Computed values

compound  space group  system  theory  remark  energy of formation [eV]
BaPdSn  P213  neutral Sn self-interstitial, 24-atom supercell, referenced to the pure elements  r²SCAN+SOC  doubtful: it includes the strain energy of another functional's geometry  1.10
ordered In0.5Ga0.5N  R3m  neutral N monovacancy (next to 3 Ga and 1 In), 28-atom supercell, referenced to the pure elements  DFT (LDA)  doubtful: it includes the strain energy of another functional's geometry  3.29
ZrCo4Pd  F-43m  neutral C interstitial, 24-atom supercell, referenced to the pure elements  r²SCAN+rVV10  -  1.68
FeMn2S4  Cm  neutral Mn monovacancy (4-fold site), 28-atom supercell, referenced to the pure elements  PET-OMat-S (machine-learned potential)  doubtful  0.85
Cs2Au2SnS4  Fddd  neutral S monovacancy, 36-atom supercell, referenced to the pure elements  DFT-PBEsol  doubtful: it relaxed to a cell whose proportions differ from the given one's by over 8%  1.41
In6N5As  Cm  neutral As antisite on the N site (site 2 of 3), 36-atom supercell, referenced to the pure elements  DFT (LDA)  doubtful: it includes the strain energy of another functional's geometry  1.45
AlBN2  P-4m2  neutral N vacancy (next to 4 Al), 32-atom cell, from the pure elements  MACE-MPA-0 (machine-learned potential)  -  5.28
Mo10Si5P  C2  neutral Si monovacancy (next to 8 Mo and 2 P), 32-atom supercell, referenced to the pure elements  DFT (LDA)  doubtful: it includes the strain energy of another functional's geometry  1.80
Ta2NbIn2S6  C2  neutral In monovacancy, 33-atom supercell, referenced to the pure elements  vdW-DF2  doubtful: it includes the strain energy of another functional's geometry  -0.39
Ta6AlGe  Pm-3  neutral C interstitial, 32-atom supercell, referenced to the pure elements  DFT-r2SCAN  -  0.94
HfTiMo2N2  Pm  neutral Ti antisite on the Hf site, 24-atom supercell, referenced to the pure elements  TM  doubtful: it includes the strain energy of another functional's geometry  -0.13
TiW  Pmmn  neutral Ti monovacancy (next to 8 Ti and 6 W), 32-atom supercell, Ti-rich conditions  DFT-PBEsol  -  2.63